Computed values

* BN [F$\bar{4}$3m, No. 216], Si on the B site neighboring Mg on the B site (Si$_{\mathrm{B}}$–Mg$_{\mathrm{B}}$), charge 0, C1 but nearly Cs symmetry, atom: the defect's Si, with 4 N as neighbours: HSE06 at r2SCAN's lattice single-atom (Einstein) wavenumber (stiffest axis, with all other atoms held) 732 cm-1